{"compound": "Cd4STe3", "space_group": "P-43m", "method": "DFT (LDA)", "volume [Å³/atom]": 30}
{"compound": "ZrRu6Si5", "space_group": "Cmmm", "method": "DFT-r2SCAN", "volume [Å³/atom]": 13}
{"compound": "V2Mo2SeTe7", "space_group": "P3m1", "method": "HSEsol", "largest spin moment on one atom [μB]": 1.370}
{"compound": "BaCa3Sn2Sb4", "space_group": "C2", "system": "at 1 GPa", "method": "mBEEF", "density of states within about 0.2 eV of the Fermi level [states/eV per atom]": 0.349}
{"compound": "ScMnAu2", "space_group": "P4/mmm", "method": "DFT-PBEsol", "remark": "not the ground state; without LO-TO splitting", "highest zone-center phonon frequency [cm-1]": 217}
{"compound": "MoTaSnS6", "space_group": "Cm", "method": "rev-vdW-DF2", "density of states within about 0.2 eV of the Fermi level [states/eV per atom]": 0.366}
{"compound": "In7GaP2As6", "space_group": "Pmm2", "system": "+2% biaxial strain parallel to (001), zero out-of-plane strain", "method": "DFT-HSE06", "calculated smallest direct gap [eV]": 0.387}
{"compound": "Ti2Nb2C3", "space_group": "R-3m", "method": "DFT-PBEsol", "density of states within about 0.2 eV of the Fermi level [states/eV per atom]": 0.462}